Simulation summary

compound	case	method	remark	result
interstitial H in amorphous Ga-Zn oxide (Ga:Zn = 5:1)	mean over samples	DD-PBE0 + transition-state theory with r2SCAN prefactors	a learned potential made the glass; the activation energy is too high, to judge by measurements	log10 of the defect diffusion coefficient in cm²/s at 100 °C, with the Fermi level at the CBM and trapping at charge -1 -28.8
H interstitial in an amorphous Sn-Zn mixed oxide (Sn:Zn = 1:2 by moles of metal)	154-atom supercell, sample 4	HSE06 (relaxed in HSE06) + transition-state theory with r2SCAN prefactors	a learned potential made the glass; the activation energy is too high, to judge by measurements on In-Ga-Zn oxides	log D (base 10, D in cm²/s) for the +1 charge state at 100 °C -15.8; log D (base 10, D in cm²/s) for the +1 charge state at 200 °C -12.9; log D (base 10, D in cm²/s) for the +1 charge state at 300 °C -11.1; log D (base 10, D in cm²/s) for the +1 charge state at 400 °C -9.8
oxygen vacancy in amorphous indium–gallium–zinc oxide (In:Ga:Zn atomic ratio 2:1:2)	mean over samples	HSE06 (relaxed in HSE06) + transition-state theory with r2SCAN prefactors	a learned potential made the glass; not checked against measurements	log10 of the defect diffusion coefficient in cm²/s at 100 °C, with the Fermi level at the CBM and trapping at charge 0 -20.9
hydrogen interstitial defect in amorphous In-Ga-Zn oxide of metal composition In:Ga:Zn = 10:1:1	mean over samples	r2SCAN + transition-state theory	a learned potential made the glass; the activation energy is too high, to judge by measurements	log10 of the defect diffusion coefficient in cm²/s at 100 °C, with the Fermi level at the CBM and trapping at charge -1 -18.3; log10 of the defect diffusion coefficient in cm²/s at 200 °C, with the Fermi level at the CBM and trapping at charge -1 -14.7; log10 of the defect diffusion coefficient in cm²/s at 300 °C, with the Fermi level at the CBM and trapping at charge -1 -12.4; log10 of the defect diffusion coefficient in cm²/s at 400 °C, with the Fermi level at the CBM and trapping at charge -1 -10.8